* Ba3Pd4Au4 in I-42m, #121, Va_Ba⁰, supercell size: 33 atoms, reference: pure elements: HSE06 (remark: doubtful: it includes the strain energy of another functional's geometry) defect formation energy 3.24 eV
* Sc4Ir2Pt in R-3m, #166, Va_Sc⁰ (13-fold site), supercell size: 28 atoms, reference: pure elements: PBEsol defect formation energy 3.64 eV
* Mg5HfAu6 in P-1, neutral Mg vacancy (site 3 of 3), 24-atom cell, from the pure elements: HSE06 (remark: doubtful: it includes the strain energy of another functional's geometry) defect formation energy 1.84 eV
* SrPd2Zn in C2/m, neutral Pd-on-Sr antisite (20-fold site), 36-atom cell, from the pure elements: r²SCAN+SOC (remark: doubtful: it includes the strain energy of another functional's geometry) defect formation energy 1.52 eV
* SrGeN2 in I-42d, #122, Ge_Sr⁰, supercell size: 32 atoms, reference: pure elements: LDA (remark: doubtful: it includes the strain energy of another functional's geometry) defect formation energy 4.25 eV
* Zr5TaC2N4 in P-6m2, #187, Va_Ta⁰, supercell size: 48 atoms, reference: pure elements: r²SCAN-L (remark: doubtful: it includes the strain energy of another functional's geometry) defect formation energy 3.57 eV
* Li2WF6 in P-31m, #162, W_Li⁰, supercell size: 27 atoms, reference: pure elements: PBEsol defect formation energy 9.19 eV
* NbWIrO9 in P3, #143, Nb_i⁰, supercell size: 36 atoms, reference: pure elements: GAM (remark: doubtful: it includes the strain energy of another functional's geometry) defect formation energy -7.42 eV
* titanium trialuminide in R-3m, #166, Va_Ti⁰, Ti-rich limit, 36-atom supercell: TM (remark: doubtful: it includes the strain energy of another functional's geometry) defect formation energy 2.74 eV
* Hf4TaNb3N8 in Pm, #6, Va_Hf⁰ (site 2 of 4), supercell size: 32 atoms, reference: pure elements: r²SCAN-L (remark: doubtful: it includes the strain energy of another functional's geometry) defect formation energy 3.44 eV
* LaY2Pd9 in P4/mmm, #123, Va_Pd⁰ (site 1 of 4), supercell size: 24 atoms, reference: pure elements: r²SCAN defect formation energy 1.28 eV
* CaPtAl in Pbcm, neutral Pt-on-Ca antisite, 24-atom cell, from the pure elements: r²SCAN+SOC defect formation energy 1.17 eV
* alamosite (lead(II) metasilicate), Va_Pb⁰ (site 1 of 3), supercell size: 60 atoms, reference: pure elements: rSCAN (remark: doubtful: it includes the strain energy of another functional's geometry) defect formation energy 5.33 eV
* VFeCoGa in F-43m, neutral Ga vacancy, 32-atom cell, from the pure elements: MACE-MPA-0 (machine-learned potential) defect formation energy 2.51 eV
* ScTl2InBr6 in R3, neutral Sc-on-Tl antisite (site 2 of 2), 30-atom cell, from the pure elements: HSE06 (remark: doubtful: it includes the strain energy of another functional's geometry) defect formation energy 0.01 eV
* Mg3Cd2HgS6 in Cm, #8, Va_Mg⁰ (site 1 of 3), supercell size: 36 atoms, reference: pure elements: MACE-MPA-0 (machine-learned potential) defect formation energy 4.56 eV
* MgY3N in Pm-3m, #221, Va_Y⁰, supercell size: 40 atoms, reference: pure elements: vdW-DF3-opt2 (remark: doubtful: it includes the strain energy of another functional's geometry) defect formation energy 2.56 eV
* Mg3LaAl8 in P3, #143, Mg_Al⁰ (site 2 of 4), supercell size: 36 atoms, reference: pure elements: LDA+SOC (remark: doubtful: it includes the strain energy of another functional's geometry) defect formation energy 0.32 eV
* PtSnTa2Se8 in P3m1, #156, Va_Ta⁰ (site 1 of 2), supercell size: 36 atoms, reference: pure elements: OFR2 (remark: doubtful: it includes the strain energy of another functional's geometry) defect formation energy 3.18 eV
* MnAu5Cu2 in Pbam, #55, Mn_Au⁰ (site 2 of 3), supercell size: 32 atoms, reference: pure elements: PBEsol defect formation energy 0.35 eV
* Ga2PAs in P-4m2, #115, Ga_As⁰, supercell size: 32 atoms, reference: pure elements: PBEsol (remark: doubtful) defect formation energy 1.82 eV
* BiGaO3 in P2_1/c, #14, Va_Ga⁰, supercell size: 40 atoms, reference: pure elements: AM05 (remark: doubtful: it includes the strain energy of another functional's geometry) defect formation energy 6.92 eV
* ScAl2B3N6 in Cm, #8, Va_B⁰ (site 2 of 3), supercell size: 36 atoms, reference: pure elements: OFR2 (remark: doubtful: it includes the strain energy of another functional's geometry) defect formation energy 4.57 eV
* In5AlN3P3 in P3m1, neutral In-on-P antisite (site 3 of 3), 36-atom cell, from the pure elements: LDA (remark: doubtful: it includes the strain energy of another functional's geometry) defect formation energy 3.35 eV